Formula, Symmetry, Case, Functional, Remark, Formation energy [eV atom⁻¹], measured
ZrCr3B2, P6/mmm, -, PET-OMat-S (machine-learned potential), -, -0.29, -
spinel Ga₂MgO₄, #227, -, MACE-MPA-0+D3(BJ) (machine-learned potential), -, -2.37, -
orthorhombic Ca₂O₆SnZr, #25, -, DFT (PBE), -, -2.66, -
rhombohedral PbSrTe₂, #166, -, DFT (PBE), -, -1.06, -
Mg4PI5, P-62m, -, WC, -, -0.97, -
Ca2Ru2N3F3, Fmm2, -, AM05, doubtful: it includes the strain energy of another functional's geometry, -1.20, -
Pb2ZrHfO6, Pmm2, -, SevenNet-0 (machine-learned potential), -, -2.53, -
monoclinic ordered Ga₀.₅Al₀.₅As, #8, "ordered, space group P1", DFT (PBEsol), doubtful: it includes the strain energy of another functional's geometry, -0.36, -
rhombohedral BiGeSbTe₄, #160, -, rev-vdW-DF2, -, -0.02, -
orthorhombic Eu₂NiP₃, #62, -, PBE+U, -, -0.82, -
cubic Cl₃HgK, #221, -, PET-MAD-S 1.6 (machine-learned potential), -, -1.34, Cl3HgK (phase not stated): formation enthalpy = -671.1 kJ/mol
rhombohedral FeNi, #166, -, DFT (LDA), -, 0.02, -